Mg4CdSe5 (P3m1, #156); AMSET without the carriers' screening of phonons (r2SCAN's bands fitted to HSE06's, with spin-orbit coupling); electron mobility at 900 K (AMSET): 23 cm²/(V s); AMSET power factor at 900 K and optimal electron doping: 2.0 μW/(cm K²); S (AMSET, ne = 10¹⁹ cm⁻³, T = 900 K): -232 μV/K; peak n-type ZT at 900 K with an assumed lattice thermal conductivity: 0.16; AMSET electron mobility along the second-best axis at 900 K: 34 cm²/(V s); intrinsic electron–polar-phonon scattering rate at 900 K: 228.8 per ps
MgCdO2 (R-3m, #166); AMSET without the carriers' screening of phonons (r2SCAN's bands fitted to HSE06's, with spin-orbit coupling); electron mobility at 900 K (AMSET): 18 cm²/(V s); AMSET power factor at 900 K and optimal electron doping: 2.5 μW/(cm K²); S (AMSET, ne = 10¹⁹ cm⁻³, T = 900 K): -254 μV/K; peak n-type ZT at 900 K with an assumed lattice thermal conductivity: 0.18; AMSET electron mobility along the second-best axis at 900 K: 17 cm²/(V s); intrinsic electron–polar-phonon scattering rate at 900 K: 333.8 per ps